ωB97M-V//r2SCAN+rVV10 gives ZnEt2 adsorbed on bare amorphous HfO2 (coverage 0.84 per nm², reacted: split into ZnC2H5 (on O) and C2H5 (on Hf), 1 Zn-C bond opened) (remark: not checked against measurements; one small patch, and a learned potential made the glass; other products may be lower) a reactive adsorption energy relative to the gas-phase molecule (negative = exothermic) of -2.29 eV.